Simulation summary

[rev-vdW-DF2] bare (001) surface of the monoclinic polymorph of HfO₂, ordered monolayer of the thiol C11H24OS (R-SH → RS* + H*, R = 11-hydroxyundecyl, H* on a surface anion) (remark: this kind of calculation missed its lab check; at one density or more, includes a rearrangement of the surface): preferred areal density based on per-molecule energy (2.53 versus 3.79) = 3.79 molecules/nm²
[optB88-vdW on rev-vdW-DF2 geometries] clean Cu(100), ordered monolayer of the thiol C12H26S (R-SH → RS* + ½ H2, R = dodecyl) (remark: this kind of calculation missed its lab check; without the metal adatoms that real thiolates bind): grafting density σ with minimum energy per molecule (σ = 3.94, 4.51 or 5.26) = 3.94 molecules/nm²